| formula | functional | remark | result |
|---|---|---|---|
| amorphous Fe84B16 | r2SCAN meta-GGA | a learned potential made the glass | mass density (ρ) 7.413 g/cm³; ⟨CN⟩ 12.3; mean bond length ⟨d⟩ 2.498 angstrom; formation energy per atom 0.0520 eV atom⁻¹ |
| amorphous Sb5Se95 | r²SCAN+rVV10 | a learned potential made the glass | mass density (ρ) 4.295 g/cm³; Young's modulus of elasticity 11.7 GPa; ⟨CN⟩ 2.07; mean bond length ⟨d⟩ 2.402 angstrom; formation energy per atom 0.0658 eV atom⁻¹ |
| a-S-As (23 at.% As, balance S) | r²SCAN+rVV10 | a learned potential made the glass | mass density (ρ) 2.613 g/cm³; Young's modulus of elasticity 12.3 GPa; ⟨CN⟩ 2.23; mean bond length ⟨d⟩ 2.196 angstrom; formation energy per atom 0.00620 eV atom⁻¹ |
| amorphous Zn71Mg29 oxide | r²SCAN+rVV10 | a learned potential made the glass | mass density (ρ) 4.749 g/cm³; Young's modulus of elasticity 91.3 GPa; mean coordination of the cations 4.12; mean bond length ⟨d⟩ 1.983 angstrom; formation energy per atom -1.88 eV atom⁻¹ |
| amorphous Hf58Zr36Ta6 oxide | r²SCAN+rVV10 | a learned potential made the glass | mass density (ρ) 7.934 g/cm³; Young's modulus of elasticity 135 GPa; mean coordination of the cations 6.40; mean bond length ⟨d⟩ 2.107 angstrom; formation energy per atom -3.65 eV atom⁻¹ |
| amorphous zirconium bismuth tungsten oxide (Zr0.5Bi0.25W0.25O2.125) | r²SCAN+rVV10 | a learned potential made the glass | mass density (ρ) 6.399 g/cm³; Young's modulus of elasticity 72.0 GPa; mean coordination of the cations 5.76; mean bond length ⟨d⟩ 2.101 angstrom; formation energy per atom -2.74 eV atom⁻¹ |
| a-W-B-Si-Ta (37 at.% B, 8 at.% Si and 5 at.% Ta, balance W) | r2SCAN meta-GGA | a learned potential made the glass | mass density (ρ) 14.49 g/cm³; ⟨CN⟩ 11.0; mean bond length ⟨d⟩ 2.582 angstrom; formation energy per atom 0.00777 eV atom⁻¹ |
| a-Si-B-O (cation ratio Si:B = 94:6) | r²SCAN+rVV10 | a learned potential made the glass | mass density (ρ) 2.211 g/cm³; Young's modulus of elasticity 64.1 GPa; mean coordination of the cations 3.94; mean bond length ⟨d⟩ 1.609 angstrom; formation energy per atom -2.94 eV atom⁻¹ |